Calculated properties

At the HSE06-D3(BJ)//r²SCAN+rVV10 with a ωB97M-V cluster correction level, the etch step (*N)2(*NH)SiCl + H2O(g) → (*N)2SiCl(OH)···*NH2 (H2O adding across the Si-N back bond (to *NH)) on β-Si3N4(0001) surface with 6.0 NH2 groups and 6.0 NH groups per nm² (1.50 nm² cell) (remark: not checked against measurements; other bonds change too; the product isn't quite the equation's) shows a product energy minus the sum of the isolated reactant energies of -1.00 eV.

At the optB88-vdW//rev-vdW-DF2 level, WCl2(ads) → WCl(ads) + Cl(ads) on Si-terminated tetragonal WSi2(112) (remark: this method puts whole depositions too far uphill) shows a reaction energy with each species adsorbed separately of -0.41 eV.